According to HSE, YZnGa5 (P4/mmm) has a DOS near EF (about ±0.4 eV) of 0.300 states/eV per atom.
At the r²SCAN level, Ru_Fe in iron nickel phosphide (FeNi5P) (P4/mmm) (1 in 4) shows a DOS near EF (about ±0.4 eV) of 0.578 states/eV per atom, a spin polarization near the Fermi level of -22.74 %, a net spin magnetisation per cell of 19.32 Bohr magnetons and a maximum spin magnetic moment on a single atom of 3.402 Bohr magnetons.
According to HSE06+D3(BJ), Sb_S (site 1 of 5) in Mo4S5Se3 (P3m1) (6.67% Sb) (remark: doubtful: the k-mesh, or the interpolation on it, may be too coarse) has a computed electronic gap between occupied and empty levels of 0.000 eV, a net spin magnetisation per cell of 1 Bohr magnetons and a maximum spin magnetic moment on a single atom of 0.255 Bohr magnetons.
At the r2SCAN+SOC level, Au2CuAg5 intermetallic (I4/mmm) (remark: doubtful: it includes the strain energy of another functional's geometry) shows a ΔE_mix vs. Pm-3m AuCu3 and Pm-3m AuAg3 of 42.82 meV per atom.